First-principles data

When an In atom (neighbours O at 2.09, 2.17, 2.19, 2.34, 2.36 and 2.40 Å; nearest metal Ga at 3.00 Å; 5.04 Å from the defect) at an O vacancy holding one H (charge 0; as H on metal; the missing O was bonded to 2 In and 1 Zn; nearest metals In at 2.1 Å, Zn at 2.2 Å, In at 2.4 Å, Ga at 3.1 Å and Ga at 3.8 Å) in InGaZnO4 in a low-density amorphous state at 4.75 g/cm³ is calculated with r²SCAN (remark: a learned potential made the glass; it may ionize in a larger cell; this form is never the stable one in HSE06), the net s spin on the atom (in its PAW sphere) is 0.012 electrons, the net p spin on the atom (in its PAW sphere) is 0.006 electrons and the net d spin on the atom (in its PAW sphere) is 0.001 electrons.